DFT results

* fergusonite LaNbO4 [C2/c], neutral Cu interstitial, 24-atom cell: GGA-PBEsol (remark: doubtful) total spin magnetic moment of the cell 0.001 Bohr magnetons, maximum site-projected spin moment 0.000 Bohr magnetons
* GeSi2N4 [I-42d], neutral Si vacancy, 28-atom cell: GGA-PBE total spin magnetic moment of the cell 4 Bohr magnetons, maximum site-projected spin moment 0.446 Bohr magnetons
* GaAl5N6 [R3], Ge dopant on a Ga site (Ge_Ga), site fraction 1/4: GGA-PBE total spin magnetic moment of the cell 0.924 Bohr magnetons, maximum site-projected spin moment 0.193 Bohr magnetons
* O3-NaRhO2 [R-3m], neutral Na vacancy, 28-atom cell: GGA-PBE (remark: doubtful: the moment doesn't fit the electron count, so bands are partly filled on this k-mesh) total spin magnetic moment of the cell 0.828 Bohr magnetons, maximum site-projected spin moment 0.086 Bohr magnetons
* ordered Sn0.5Ge0.5Se2 [I-4], In dopant on a Sn site (In_Sn), +1.5% biaxial strain in the (001) plane, 1/5 doping: mBJ total spin magnetic moment of the cell 1 Bohr magnetons, maximum site-projected spin moment 0.123 Bohr magnetons
* ordered In0.4Ga0.6P0.4As0.6 [Cm], neutral Ga vacancy (V_Ga) (next to 2 As and 2 P), 30-atom simulation cell: GGA-PBE (remark: doubtful) total spin magnetic moment of the cell 0.211 Bohr magnetons, maximum site-projected spin moment 0.046 Bohr magnetons
* ordered Ga0.5Al0.5N [Pmc21], Zn dopant on an Al site (Zn_Al), site fraction 1/8: GGA-PBEsol (remark: doubtful: the moment doesn't fit the electron count, so bands are partly filled on this k-mesh) total spin magnetic moment of the cell 0.737 Bohr magnetons, maximum site-projected spin moment 0.048 Bohr magnetons
* As2Sb2SeTe5 [Cm], P substituting for Te (site 3 of 5), 1 in 15: LDA (remark: doubtful) total spin magnetic moment of the cell 0.000 Bohr magnetons, maximum site-projected spin moment 0.000 Bohr magnetons
* GaAlO3 [P21], N dopant on an O site (N_O) (next to 1 Al and 2 Ga), 5.56% N doping: GGA-PBEsol total spin magnetic moment of the cell 0.999 Bohr magnetons, maximum site-projected spin moment 0.539 Bohr magnetons
* InAlN2 [R3m], C substituting for N (next to 1 Al and 3 In), 1 in 14: LDA (remark: doubtful: the moment doesn't fit the electron count, so bands are partly filled on this k-mesh) total spin magnetic moment of the cell 0.778 Bohr magnetons, maximum site-projected spin moment 0.193 Bohr magnetons
* Ge3Si3N8 [C2], In substituting for Si (site 2 of 2), 1 in 6: r²SCAN total spin magnetic moment of the cell 1 Bohr magnetons, maximum site-projected spin moment 0.458 Bohr magnetons
* Al3InSb4 [P-43m], neutral In vacancy, 32-atom cell: revPBE+D3 (remark: doubtful) total spin magnetic moment of the cell 0.395 Bohr magnetons, maximum site-projected spin moment 0.023 Bohr magnetons